Task: estimate the DFT-HSE06 result for the copper nickel selenide Cu2NiSe3 in P-6m2.
Answer: total magnetic moment per atom 0.25 μ_B/atom